First-principles data

optB86b-vdW on r2SCAN geometries gives the Pd(Ta) defect in tantalum nitride (TaN) (P6̄2m, no. 189) (the lowest of the inequivalent sites) (remark: not checked against measurements; may not be converged with the cell's size) a solution energy (against bulk Pd and bulk Ta) of 3.65 eV.
r2SCAN with a full core hole gives the O atom (of those within 4 Å) whose 1s level changes most at an O vacancy (charge +2) in amorphous InGaZnO_x (In/Ga/Zn molar ratio 4/2/3) (remark: such values missed their lab check; a learned potential made the glass; some sites aren't minima in HSE06; some sites include a lasting rearrangement of the glass) an onset of the O K-edge absorption (where the cross-section reaches 0.25 Mb, with 1 eV broadening, calibrated to ZnO's measured peak, mean over the 3 sites where it's bonded to 3 In and 1 Zn) of 530.93 eV, a centroid of the O K-edge absorption (over 528 to 548 eV, with 1 eV broadening, calibrated to ZnO's measured peak, mean over 24 sites) of 538.41 eV, a centroid of the O K-edge absorption (over 528 to 548 eV, with 1 eV broadening, calibrated to ZnO's measured peak, lowest of 24 sites) of 537.91 eV, a centroid of the O K-edge absorption (over 528 to 548 eV, with 1 eV broadening, calibrated to ZnO's measured peak, highest of 24 sites) of 539.00 eV, a scatter (1σ) of the centroid of the O K-edge absorption (over 24 sites) of 0.28 eV and a centroid of the O K-edge absorption (over 528 to 548 eV, with 1 eV broadening, calibrated to ZnO's measured peak, mean over the 5 sites where it's bonded to 2 In, 1 Ga and 1 Zn) of 538.53 eV.
DFT (r2SCAN) predicts that an O atom (bonded to 2 In and 2 Zn; 2.80 Å from the defect) at interstitial H (charge +1; as a hydroxyl; nearest metals Zn at 2.5 Å, In at 2.5 Å, In at 2.8 Å, In at 2.9 Å and Ga at 2.9 Å) in amorphous InGaZnO_x (In/Ga/Zn molar ratio 3/1/2) (remark: such values missed their lab check; a learned potential made the glass) has a quadrupole coupling C_Q of ¹⁷O of 2.34 MHz and a field-gradient asymmetry η of 0.57.
B3LYP-D4/C-PCM predicts that the aqueous-phase oxidation of SiH₂-Si at its Si-Si bond (edge site, H-passivated Si10 cluster, (100) model) by H₂O₂ with HCl (3 further explicit waters, etchant at 1 mol/L, its parts already together, one-step oxidation) (remark: this method missed its lab check) has a Gibbs energy rise at 25 °C (between the two points that set ωB97M-V's barrier) of 129.8 kJ/mol.
ωB97M-V/SMD//B3LYP-D4 gives H₂O₂ oxidation of the Si–H bond of the Si model cluster SiH(SiH₃)(OH)–H in water (3 further explicit waters, etchant at 1 mol/L, multistep oxidation) (remark: this method missed its lab check; in ωB97M-V/SMD it lies below a neighboring minimum, so is no barrier from that side) a Gibbs energy of the first transition state relative to the separated reactants (Si-O forms and H transfer, 25 °C) of 71.5 kJ/mol.
RPBE//rev-vdW-DF2 predicts that the reaction SiHCl3* → SiHCl2* + Cl* on Co/Si-terminated CoSi(100) precovered with 2.6 acac per nm² (1.56 nm² cell, acac: acetylacetonate) (remark: a lower path may have been missed; DFT didn't follow the whole path) has a reverse activation barrier from the separately adsorbed products of 2.05 eV and an energy of the transition state relative to the gas-phase reactant of 2.12 eV.
r2SCAN on HSE06 geometries predicts that the B(C)–Be(Si) complex in 4H-silicon carbide (P6₃mc, no. 186) (4H polytype, charge -2, spin 1/2, on the hexagonal site of Si and the quasi-cubic site of C, about Cs symmetry, nucleus: Si with 3 C at 1.89 to 1.91 Å and 1 B at 1.91 Å, 1.91 Å from the atom with the most spin, mean of 2 alike) (remark: the isotropic part lacks core polarization) has an isotropic ²⁹Si hyperfine coupling a of 19.9 MHz and an axial ²⁹Si hyperfine coupling b (A∥ = a + 2b) of -1.87 MHz.
r2SCAN+rVV10 gives a Si atom (in C8H20N2Si; bonded to 2 N, and to 2 Ir of the surface) of reacted SiH2(NHtBu)2 (split into C8H20N2Si (on Ir) and 2 × H (on Ir)) on bare Ir(111) (coverage 0.63 per nm²) (remark: other products may be lower) a shortest bond length Si-N of 1.71 Å, a longest bond length Si-N of 1.82 Å, a bond length Si-Ir (to the surface) of 2.32 Å and a height above the adsorbate-free surface's top heavy atom of 1.9 Å.
r2SCAN+rVV10//rev-vdW-DF2 gives AlH2 adsorbed on Al/Cu-terminated θ-CuAl2(101) (remark: the same calculation in rev-vdW-DF2 missed its lab check) a formation energy (against Al(s) and H2(g)) of -0.09 eV.
PBEsol on r2SCAN geometries predicts that Si migration by the vacancy mechanism in NiAl (Pm-3m) (starting from Si on Ni's site and a vacancy of Ni, whose lowest pair has Si moved to Al's site, rich limits set by the pure elements or spontaneous vacancies, ignoring other compounds) (remark: the same calculation in r2SCAN missed its lab check; an upper bound; diffusion in real samples may be far faster) has an activation energy of diffusion with equilibrium vacancies (Ni-rich) of 3.01 eV and an activation energy of diffusion with equilibrium vacancies (Al-rich) of 1.90 eV.
r2SCAN ΔSCF predicts that a Ti atom (bonded to 6 N at 2.01 to 2.26 Å; bonded to the added N; in the electrode's outer plane) at N on O's site (2.1 Å into the amorphous Al2O3 from the electrode's outer plane) in a stack of amorphous Al2O3 between TiN(001) electrodes (remark: atoms' shifts narrowly missed their lab check; one small model of the interface; the stack has a lower, rebuilt form) has a core-level Ti 2p3/2 binding energy (from the Fermi level, calibrated to one measured line) of 455.49 eV and a core-level Ti 2p binding-energy shift (relative to the mean line inside the electrode without the defect) of 0.31 eV.
RPBE//rev-vdW-DF2 predicts that AlH(CH₃)₂* dissociation into Al(CH₃)₂* and H* on Al-terminated Al₃Ti(110) with 10.0 preadsorbed Cl atoms per nm² (1.4 nm² cell) (remark: the layer has a lower arrangement that the search missed; the barrier may be far too high, as the path may not begin at the reactant's lowest pose; the saddle has no imaginary mode on a rigid slab; the surface itself rearranges; may include a further rebuilding of the surface; any barrier to entering the layer is left out) has an energy of the transition state relative to the gas-phase reactant of -0.18 eV.
PW6B95-D3(BJ)//ωB97X-D3(BJ) predicts that the gas-phase reaction MoCl5 + SiH3OH → Mo(OSiH3)Cl4 + HCl (second reactant: a molecular model of a lone silanol, in its smallest model; surface modeled: silica) (remark: not checked against measurements) has an activation enthalpy at 298 K (from separated reactants, doublet path) of 6.9 kJ/mol.
r2SCAN+rVV10 gives an O₂Si≡Si• centre near the SiO₂/Si(001) interface, model 2 (0.9 Å into the amorphous SiO2 from interface 1, total charge 0, reaction: Si-F + H2O → Si-OH + HF) (remark: one path at one site in one model; the products have a lower arrangement; not checked against measurements) a reverse barrier of 0.86 eV and a reaction energy (final less initial state) of 0.43 eV.
hybrid DFT (HSE06) predicts that O vacancy near the amorphous HfO₂/amorphous SiO₂ interface (model 2) (5.3 Å into the amorphous SiO2 from interface 1, total charge 0, reaction: Si-Si + HF → Si-F + H-Si) (remark: one path at one site in one model; not checked against measurements) has an energy of the initial state relative to the neutral site alone and HF in the gas of -0.17 eV, an energy of the transition state relative to the neutral site alone and HF in the gas of 1.11 eV and an energy of the final state relative to the neutral site alone and HF in the gas of -2.15 eV.
DFT (PBEsol) predicts that the Co_3 cluster on H-terminated Si₀.₅Ge₀.₅(100)-(2×1) (one H per dimer atom) (lowest form found, including any reaction with the surface) (remark: the same calculation in r2SCAN+rVV10 missed its lab check; an atom lies within the surface; it reacts with the surface, and a lower structure may well be missing) has a binding energy per atom against isolated adatoms (positive if bound) of 0.63 eV and an energy per atom relative to the bulk metal of 0.78 eV.
r2SCAN+rVV10 gives a freestanding anatase (I41/amd) TiO₂ (101) slab with 6 cation layers (2×1 cell, bare, doped with 1 Al for Ti and 1 interstitial H per 39 Å² cell, dopants in the second cation layer) (remark: not checked against measurements) a mean change on doping in the bond vectors of cation layer 1 (counted from the face near the dopants) of 0.08 Å, a mean change on doping in the bond vectors of cation layer 2 (counted from the face near the dopants) of 0.11 Å, a mean change on doping in the bond vectors of cation layer 3 (counted from the face near the dopants) of 0.06 Å, a mean change on doping in the bond vectors of cation layer 4 (counted from the face near the dopants) of 0.03 Å, a mean change on doping in the bond vectors of cation layer 5 (counted from the face near the dopants) of 0.01 Å and a mean change on doping in the bond vectors of cation layer 6 (counted from the face near the dopants) of 0.01 Å.
HSE06 on r2SCAN geometries gives a Zn atom (bonded to 4 O; 3.58 Å from the defect) at an O vacancy holding one H (charge +1; as H on metal; the missing O was bonded to 2 In and 2 Zn; nearest metals Zn at 1.8 Å, In at 2.0 Å, In at 2.5 Å, Zn at 2.7 Å and In at 3.5 Å) in amorphous InGaZnO_x (In/Ga/Zn molar ratio 2/1/3) (remark: such values missed their lab check; a learned potential made the glass) a quadrupole coupling C_Q of ⁶⁷Zn of 21.0 MHz.
hybrid DFT (HSE06) gives a substitutional K impurity at the Zn site in wurtzite ZnO (charge 0, spin 1/2, about Cs symmetry, nucleus: K with 5 O at 2.39 to 3.16 Å, part of the defect, 2.39 Å from the atom with the most spin) (remark: the isotropic part lacks core polarization) a principal ³⁹K hyperfine value (smallest in size) of 1.36 MHz, a principal ³⁹K hyperfine value (middle in size) of 1.36 MHz and a principal ³⁹K hyperfine value (largest in size) of 14.4 MHz.
rev-vdW-DF2 predicts that an ordered monolayer of the thiol C8H18S (R-SH → RS* + ½ H2, R = octyl) on bare Ni(111) (4.81 molecules per nm², 1 per cell) (remark: this kind of calculation missed its lab check) has a monolayer thickness (from the uncoated surface's top atom to the molecules', not counting H) of 10.2 Å.
r2SCAN on HSE06 geometries gives Y on Ge's site in rutile GeO2 (P42/mnm) (charge 0, spin 1/2, about Cs symmetry, nucleus: Ge with 6 O at 1.88 to 1.91 Å, 4.28 Å from the atom with the most spin, mean of 2 alike) a quadrupole coupling eQVzz/h of ⁷³Ge of 16.0 MHz and a net spin on the atom (in its Voronoi cell) of -0.001 electrons.
HSE06 (partly with r2SCAN force constants) + T-matrix and Boltzmann transport predicts that Rh on In's site in ZnInGaO4 (R3m) (ordered model, neutral, averaged over directions) (remark: the same calculation in r2SCAN missed its lab check; the real, disordered material conducts heat much less well) has a lattice thermal conductivity at 300 K (1e17 defects/cm³) of 24.6 W/(m K), a lattice thermal conductivity at 300 K (1e18 defects/cm³) of 24.6 W/(m K), a lattice thermal conductivity at 300 K (1e19 defects/cm³) of 24.5 W/(m K), a lattice thermal conductivity at 300 K (1e20 defects/cm³) of 23.4 W/(m K) and a lattice thermal conductivity at 300 K (1e21 defects/cm³) of 18.6 W/(m K).
r2SCAN+rVV10 predicts that the band of the O-H stretch of weakly hydrogen-bonded OH bonded to three La (the lower in wavenumber of 2 such; one mode per cell) at the reacting site before the step O-H* + MoO2Cl2 → O-MoO2Cl* + HCl on hydroxylated (0001) face of La₂O₃ in the hexagonal phase with an areal density of 10.0 OH per nm² (1.2 nm² cell) (remark: such values missed their lab check in r2SCAN+rVV10; one of several forms of this termination) has a harmonic wavenumber of 3719 cm-1 and a harmonic wavenumber with D in place of H of 2706 cm-1.
ωB97X-D3(BJ) predicts that the gas-phase addition reaction of CrO₂Cl₂ with BCl₃ giving CrO(BCl₂O)Cl₃ has a B-Cl distance (broken bond, in the product) of 4.50 Å, a B-Cl Mayer bond order (broken bond, in the product) of 0.00, a Cr-Cl distance (new bond in the product) of 2.18 Å, a Cr-Cl Mayer bond order (new bond in the product) of 1.12, a B-O distance (new bond in the product) of 1.36 Å and a B-O Mayer bond order (new bond in the product) of 1.19.